Calculated properties

Task: estimate the r²SCAN result for cubic LiMg₂Ga (space group Fm3̄m).
Answer: lightness in the CIE L*a*b* color space 89, a* -2, CIELAB b* -4 and CIELAB chroma C* 4

Q: What does r²SCAN give for Gd4FeO4Se4 (space group C2/m)?
A: The mean Bader effective charge QB of Gd is 2.05 e, the mean Bader effective charge QB of Fe is 1.40 e, the mean Bader effective charge QB of O is -1.34 e and the mean Bader effective charge QB of Se is -1.06 e.

Q: What does r²SCAN give for monoclinic Na₂InAcF₈ (space group P2/m)?
A: The formation energy from the elements is -3.41 eV/atom.

Task: estimate the r2SCAN+U result for tetragonal Rb₄PuO₅ (space group I4).
Answer: average QTAIM atomic volume of Rb 26.2 Å^3, average QTAIM atomic volume of Pu 16.7 Å^3 and average QTAIM atomic volume of O 17.4 Å^3

Q: What does r²SCAN give for SrMgAuGa2 (space group Imm2)?
A: The number of 5d electrons per gold atom in filled states is 9.7, the DOS-weighted average of E − EF over occupied Au 5d states is -4.97 eV, the number of 4s electrons per gallium atom in filled states is 1.4, the DOS-weighted average of E − EF over occupied Ga 4s states is -6.25 eV, the number of 4p electrons per gallium atom in filled states is 2.8 and the DOS-weighted average of E − EF over occupied Ga 4p states is -2.49 eV.

Q: What does r²SCAN give for tetragonal Na₄NpS₅ (space group I4/m)?
A: The me* (DOS) is 4.0 mₑ, the effective density of states in the conduction band at 300 K is 2e+20 per cm³, the spacing of the two lowest conduction bands in the spin channel of the CBM is 0.17 eV, the effective hole mass is 10 mₑ, the DOS effective mass m*_DOS (holes) is 9.9 mₑ and the effective density of states in the valence band at 300 K is 7.8e+20 per cm³.

Q: What does r2SCAN+rVV10 give for monoclinic dimethylarsinic acid (C₂H₇AsO₂)?
A: The mean Bader effective charge QB of C is -0.45 e, the mean Bader effective charge QB of H is 0.17 e, the mean Bader effective charge QB of As is 2.16 e and the mean Bader effective charge QB of O is -1.24 e.

Q: What does HSE give for monoclinic AcIn₂PuTe₄ (space group P2/m)?
A: The calculated bandgap energy is 0.83 eV.